CdBrI, atomically thin sheet, biaxial strain ε∥ = +0.8% by r²SCAN (remark: doubtful) -> electron affinity 3.79 eV
trigonal AlTi2N3 [P-3m1, #164], pressurized to 8 GPa by MACE-MPA-0 (machine-learned potential) -> volume 8.9 Å³ per atom
antifluorite magnesium stannide, cell parameters taken from Mg2Pb by GGA-PBE -> density of states within about 0.2 eV of the Fermi level 0.090 states/eV per atom
trigonal Cd6S5Te [P3m1, #156] by Stillinger-Weber (force field) -> volume 26.2 Å³ per atom